Ca2AsH (P-3m1)
functional: PBEsol
remark: doubtful
relative permittivity ε_r (electronic contribution, averaged over directions): 7.139
directionally averaged long-wavelength refractive index: 2.672

HfMg2O4 (C2/m)
functional: N12
relative permittivity ε_r (electronic contribution, averaged over directions): 3.248
directionally averaged long-wavelength refractive index: 1.802

Al2Au2Se3Te (C2)
functional: r2SCAN+D3(BJ)
relative permittivity ε_r (electronic contribution, averaged over directions): 8.186
directionally averaged long-wavelength refractive index: 2.861

BrCaCl2SbSr2 (P4/mmm)
functional: r2SCAN
relative permittivity ε_r (electronic contribution, averaged over directions): 4.047
directionally averaged long-wavelength refractive index: 2.012

F3Na3O3W (R3)
functional: r2SCAN
relative permittivity ε_r (electronic contribution, averaged over directions): 2.391
directionally averaged long-wavelength refractive index: 1.546
birefringence Δn (n_e − n_o): -0.082

wurtsalt ZnZrN2 (P3m1)
functional: r2SCAN+D3(BJ)-ATM
relative permittivity ε_r (electronic contribution, averaged over directions): 7.932
directionally averaged long-wavelength refractive index: 2.816
birefringence Δn (n_e − n_o): -0.288

Ba3MoO6 (C2/m), +0.75% biaxial strain in the (001) plane
functional: r2SCAN+D3(BJ)-ATM
relative permittivity ε_r (electronic contribution, averaged over directions): 4.460
directionally averaged long-wavelength refractive index: 2.112

BiInO3 (R3c)
functional: PBEsol
relative permittivity ε_r (electronic contribution, averaged over directions): 6.066
directionally averaged long-wavelength refractive index: 2.463
birefringence Δn (n_e − n_o): -0.104

BeZn3Te4 (P-4m2)
functional: r2SCAN+D3(BJ)-ATM
relative permittivity ε_r (electronic contribution, averaged over directions): 7.586
directionally averaged long-wavelength refractive index: 2.754
birefringence Δn (n_e − n_o): 0.006

Mg2Cd3S5 (Imm2)
functional: r2SCAN
relative permittivity ε_r (electronic contribution, averaged over directions): 4.694
directionally averaged long-wavelength refractive index: 2.167

Ba2CaB2O6 (C2/m)
functional: r2SCAN
relative permittivity ε_r (electronic contribution, averaged over directions): 3.220
directionally averaged long-wavelength refractive index: 1.794

AlBGa2P4 (I-42m)
functional: PBEsol
remark: doubtful
relative permittivity ε_r (electronic contribution, averaged over directions): 10.47
directionally averaged long-wavelength refractive index: 3.236